LDA run on ZnCdHg2S2Te2 (P3m1) finished: lattice parameter along the a axis = 4.249 Å, lattice parameter c = 27.93 Å, density = 6.833 g/cm3, average distance from each atom to its closest neighbor = 2.505 Å, smallest first-neighbour distance of sulfur = 2.297 Å, largest S–ligand distance in the first coordination shell = 2.581 Å
PBEsol run on ordered Hf0.6Zr0.4N (Immm), uniaxial strain ε = -3% along [010] finished: lattice parameter along the a axis = 3.211 Å, length of lattice vector b = 4.381 Å, lattice parameter c = 16.07 Å, density = 11.58 g/cm3, average distance from each atom to its closest neighbor = 2.191 Å, smallest first-neighbour distance of hafnium = 2.191 Å
PBEsol run on ordered In0.5Ga0.5P (P3m1) finished: lattice parameter along the a axis = 3.986 Å, lattice parameter c = 6.593 Å, density = 4.512 g/cm3, average distance from each atom to its closest neighbor = 2.405 Å, smallest first-neighbour distance of phosphorus = 2.356 Å, largest P–ligand distance in the first coordination shell = 2.544 Å
PBE run on Ho3Ni3Sb4 (I-43d) finished: lattice parameter along the a axis = 9.453 Å
PBEsol run on W2MoO9 (Cmmm), +1% (010) biaxial strain finished: lattice parameter along the a axis = 7.467 Å, length of lattice vector b = 12.73 Å, lattice parameter c = 3.834 Å, density = 5.535 g/cm3, average distance from each atom to its closest neighbor = 1.906 Å, smallest first-neighbour distance of tungsten = 1.901 Å
PBEsol run on MgSnAl4O8 (C2/m) finished: lattice parameter along the a axis = 10.08 Å, length of lattice vector b = 5.989 Å, lattice parameter c = 5.859 Å, density = 4.261 g/cm3, average distance from each atom to its closest neighbor = 1.894 Å, angle β between the conventional lattice vectors a and c = 123.4 degrees
PBEsol run on ScTaO4 (scandium tantalate) (P-4m2), at p = 4 GPa finished: lattice parameter along the a axis = 3.469 Å, lattice parameter c = 5.095 Å, density = 7.852 g/cm3, average distance from each atom to its closest neighbor = 2.011 Å, mean bond length between the Sc site and its 8 nearest neighbours = 2.203 Å
LDA run on NbSi7C8 (P3m1) finished: lattice parameter along the a axis = 3.086 Å, lattice parameter c = 20.58 Å, density = 3.772 g/cm3, average distance from each atom to its closest neighbor = 1.891 Å
PBE run on LaTiO2S (P4/mmm) finished: lattice parameter along the a axis = 4.005 Å, lattice parameter c = 4.795 Å, density = 5.416 g/cm3, average distance from each atom to its closest neighbor = 2.247 Å
PBEsol run on HgZnSeTe (P3m1) finished: lattice parameter along the a axis = 4.309 Å, lattice parameter c = 7.060 Å, density = 6.912 g/cm3, average distance from each atom to its closest neighbor = 2.546 Å, smallest first-neighbour distance of zinc = 2.442 Å, largest Zn–ligand distance in the first coordination shell = 2.634 Å
PBE run on GeSb2S2Te2 (Imm2) finished: lattice parameter along the a axis = 5.657 Å, length of lattice vector b = 6.039 Å, lattice parameter c = 11.87 Å, density = 5.207 g/cm3, average distance from each atom to its closest neighbor = 2.611 Å
PBEsol run on SrPbHfTiO6 (Pmmm), +3% (001) biaxial strain finished: lattice parameter along the a axis = 4.152 Å, length of lattice vector b = 5.804 Å, lattice parameter c = 5.545 Å, density = 7.670 g/cm3, average distance from each atom to its closest neighbor = 2.152 Å, smallest first-neighbour distance of titanium = 1.953 Å
PBEsol run on Hf2ZrSe6, sheet finished: lattice parameter along the a axis = 3.735 Å, length of lattice vector b = 19.29 Å, average distance from each atom to its closest neighbor = 2.655 Å, thickness between the outermost atoms = 3.151 Å
PBE run on ZnMn2Te4 (Fd-3m) finished: lattice parameter along the a axis = 11.52 Å, density = 5.957 g/cm3, average distance from each atom to its closest neighbor = 2.703 Å [observed: a = 11 Å (spinel, sample contains ZnTe and unknown impurity, X-ray diffraction)]
PBE run on La3FeAl2O9 (P4/mmm), uniaxial strain ε = +1.5% along [001] finished: lattice parameter along the a axis = 3.801 Å, lattice parameter c = 11.70 Å, density = 6.590 g/cm3, average distance from each atom to its closest neighbor = 2.064 Å, smallest first-neighbour distance of oxygen = 1.900 Å, largest O–ligand distance in the first coordination shell = 1.994 Å
PBE run on Co5Ge3C (P63/mcm) finished: lattice parameter along the a axis = 6.764 Å, lattice parameter c = 5.190 Å